| Compound | Space group | Case | Method | Result |
|---|---|---|---|---|
| SmNi4P2 | Pnnm | - | DFT (LDA) | density ρ 8.42 g/cc; density of states at the Fermi level 0.63 per eV per atom |
| ZnInI3 | P42/nmc | - | r2SCAN+rVV10 | density ρ 5.14 g/cc; energy relative to competing phases 40 meV per atom; cohesive energy 2.31 eV per atom |
| Zn2GaAlAs2S2 | Pm | - | DFT (r2SCAN) | density ρ 4.32 g/cc; energy relative to competing phases 21 meV per atom; cohesive energy 3.37 eV per atom |
| Ba2In5B4N4 | P-6m2 | - | DFT-PBEsol | density ρ 5.49 g/cc; density of states at the Fermi level 0.43 per eV per atom |
| Re2BC | P-6m2 | - | DFT (r2SCAN) | density ρ 16.04 g/cc; energy relative to competing phases 79 meV per atom; cohesive energy 7.36 eV per atom; density of states at the Fermi level 0.33 per eV per atom |
| MgGa3SnP5 | P1 | - | DFT (r2SCAN) | density ρ 3.82 g/cc; energy relative to competing phases 23 meV per atom; cohesive energy 3.50 eV per atom |
| Ag2HgSnTe4 | Pmn21 | - | r2SCAN+rVV10 | density ρ 6.52 g/cc; energy relative to competing phases 22 meV per atom; cohesive energy 2.71 eV per atom; density of states at the Fermi level 0.00 per eV per atom |
| Ag2SnTe2S | Cmc21 | - | r2SCAN+rVV10 | density ρ 5.80 g/cc; energy relative to competing phases 70 meV per atom; cohesive energy 3.12 eV per atom |
| Cu4Te5Se | Pmmn | - | DFT (r2SCAN) | density ρ 6.72 g/cc; energy relative to competing phases 84 meV per atom; cohesive energy 2.96 eV per atom; density of states at the Fermi level 0.58 per eV per atom |
| TbIr2P | P21/c | without spin polarization | DFT (r2SCAN) | density ρ 13.96 g/cc; density of states at the Fermi level 0.495 per eV per atom |
| monoclinic tripotassium sodium diselenate | - | - | DFT (r2SCAN) | density ρ 3.19 g/cc; energy relative to competing phases -7 meV per atom; cohesive energy 3.79 eV per atom |
| Cs3C14 | C2/m | - | DFT (r2SCAN) | density ρ 4.22 g/cc; energy relative to competing phases 58 meV per atom; cohesive energy 6.41 eV per atom; density of states at the Fermi level 0.24 per eV per atom |
| Cd2SnGeN4 | I-4 | - | r2SCAN+rVV10 | density ρ 6.92 g/cc; cohesive energy 3.71 eV per atom |
| Sr2MgCdAs2Se | R3m | - | DFT (r2SCAN) | density ρ 4.76 g/cc; energy relative to competing phases -3 meV per atom; cohesive energy 3.47 eV per atom |
| Ca8SnN2 | Immm | - | r2SCAN+rVV10 | density ρ 2.53 g/cc; energy relative to competing phases 52 meV per atom; cohesive energy 3.50 eV per atom; density of states at the Fermi level 0.30 per eV per atom |
| Zr3SiC2 | P63/mmc | - | DFT (r2SCAN) | density ρ 5.93 g/cc; energy relative to competing phases 76 meV per atom; cohesive energy 7.07 eV per atom; density of states at the Fermi level 0.28 per eV per atom |